| compound | space group | theory | result |
|---|---|---|---|
| silver magnesium aluminum selenide AgMg2AlSe4 | I-42m | r2SCAN+rVV10 | net moment 0.00 μB/atom |
| K3Cd2SbO6 | C2/m | HSE06 | calculated least direct gap 3.49 eV; calculated band gap with spin-orbit coupling 3.32 eV |